| formula | symmetry | functional | result |
|---|---|---|---|
| ordered Hg0.5Zn0.5Se0.5S0.5 | No. 160 | r2SCAN+rVV10 | theoretical Eg (direct) 0.61 eV |
| MnVO4 | No. 74 | HSE06 | phonon MFP at 50% of cumulative κL at room temperature from the HSE06 Boltzmann transport equation 16.9 nm; four-phonon scattering rate normalized to the total rate for heat-carrying phonons at room temperature (BTE at the HSE06 level) 21.7 % |